Calculated properties

DFT (r2SCAN) gives CaNiPt2 (R-3m) (remark: metallic, and in good metals electrons carry most of the heat) a B/G of 2.18, a v_l of 4.48 km/s, a transverse sound velocity of 2.39 km/s, an average acoustic velocity of 2.67 km/s, a T_D of 309 K and a minimum lattice thermal conductivity κ_min of 0.78 W/mK. DFT (r2SCAN) predicts that Pd8Sb3 (R-3c) (remark: metallic, and in good metals electrons carry most of the heat) has a B/G of 4.17, a v_l of 4.20 km/s, a transverse sound velocity of 1.79 km/s, an average acoustic velocity of 2.02 km/s, a T_D of 235 K and a minimum lattice thermal conductivity κ_min of 0.66 W/mK. r²SCAN+rVV10 gives SrCaP2 (P-62m) a B/G of 1.60, a v_l of 5.71 km/s, a transverse sound velocity of 3.33 km/s, an average acoustic velocity of 3.70 km/s, a T_D of 372 K and a minimum lattice thermal conductivity κ_min of 0.79 W/mK. DFT (r2SCAN) gives Sc2NbNi9 (P4/mmm) (remark: metallic, and in good metals electrons carry most of the heat) a B/G of 2.03, a v_l of 6.11 km/s, a transverse sound velocity of 3.33 km/s, an average acoustic velocity of 3.71 km/s, a T_D of 480 K and a minimum lattice thermal conductivity κ_min of 1.3 W/mK. DFT (r2SCAN) gives Pd8AuIn2 (C2/m, no. 12) (remark: metallic, and in good metals electrons carry most of the heat) a B/G of 3.37, a v_l of 4.29 km/s, a transverse sound velocity of 1.98 km/s, an average acoustic velocity of 2.23 km/s, a T_D of 263 K and a minimum lattice thermal conductivity κ_min of 0.72 W/mK. DFT (r2SCAN) gives LaPd4Si12 (Im-3, no. 204) (remark: metallic, and in good metals electrons carry most of the heat) a B/G of 16.4, a v_l of 5.14 km/s, a transverse sound velocity of 1.22 km/s, an average acoustic velocity of 1.39 km/s, a T_D of 160 K and a minimum lattice thermal conductivity κ_min of 0.63 W/mK. DFT (r2SCAN) gives La3CuAu2In3 (P-62m) (remark: metallic, and in good metals electrons carry most of the heat) a B/G of 2.54, a v_l of 3.52 km/s, a transverse sound velocity of 1.79 km/s, an average acoustic velocity of 2.00 km/s, a T_D of 204 K and a minimum lattice thermal conductivity κ_min of 0.46 W/mK. DFT (r2SCAN) gives Cu3VTe2S2 (Cmm2, no. 35) a B/G of 1.67, a v_l of 3.78 km/s, a transverse sound velocity of 2.18 km/s, an average acoustic velocity of 2.42 km/s, a T_D of 256 K and a minimum lattice thermal conductivity κ_min of 0.57 W/mK. DFT (r2SCAN) predicts that Y3AsO7 (Cmcm, no. 63) has a B/G of 1.78, a v_l of 7.52 km/s, a transverse sound velocity of 4.26 km/s, an average acoustic velocity of 4.74 km/s, a T_D of 610 K and a minimum lattice thermal conductivity κ_min of 1.7 W/mK. r²SCAN+rVV10 gives Ho5Sb3 (P63/mcm) (remark: metallic, and in good metals electrons carry most of the heat) a B/G of 1.76, a v_l of 3.79 km/s, a transverse sound velocity of 2.16 km/s, an average acoustic velocity of 2.40 km/s, a T_D of 240 K and a minimum lattice thermal conductivity κ_min of 0.51 W/mK. DFT (r2SCAN) predicts that V3Rh2Ir (Cmmm) (remark: metallic, and in good metals electrons carry most of the heat) has a B/G of 2.12, a v_l of 5.83 km/s, a transverse sound velocity of 3.14 km/s, an average acoustic velocity of 3.50 km/s, a T_D of 437 K and a minimum lattice thermal conductivity κ_min of 1.2 W/mK. r²SCAN+rVV10 predicts that Y6CTe3Se2 (C2/m) (remark: metallic, and in good metals electrons carry most of the heat) has a B/G of 1.64, a v_l of 4.81 km/s, a transverse sound velocity of 2.79 km/s, an average acoustic velocity of 3.10 km/s, a T_D of 315 K and a minimum lattice thermal conductivity κ_min of 0.68 W/mK. DFT (r2SCAN) predicts that Sr2RhIrO6 (C2/m, no. 12) has a B/G of 1.96, a v_l of 6.04 km/s, a transverse sound velocity of 3.33 km/s, an average acoustic velocity of 3.71 km/s, a T_D of 479 K and a minimum lattice thermal conductivity κ_min of 1.3 W/mK. DFT (r2SCAN) gives FeRh2Pt (P4/mmm, no. 123) (remark: metallic, and in good metals electrons carry most of the heat) a B/G of 1.96, a v_l of 5.52 km/s, a transverse sound velocity of 3.04 km/s, an average acoustic velocity of 3.39 km/s, a T_D of 420 K and a minimum lattice thermal conductivity κ_min of 1.1 W/mK. DFT (r2SCAN) gives La2Rh4Ga3Sn (P-4m2, no. 115) (remark: metallic, and in good metals electrons carry most of the heat) a B/G of 4.26, a v_l of 4.34 km/s, a transverse sound velocity of 1.83 km/s, an average acoustic velocity of 2.07 km/s, a T_D of 229 K and a minimum lattice thermal conductivity κ_min of 0.61 W/mK. DFT (r2SCAN) gives Y2CrAgC (P4/mmm, no. 123) (remark: metallic, and in good metals electrons carry most of the heat) a B/G of 1.59, a v_l of 5.43 km/s, a transverse sound velocity of 3.18 km/s, an average acoustic velocity of 3.52 km/s, a T_D of 389 K and a minimum lattice thermal conductivity κ_min of 0.90 W/mK.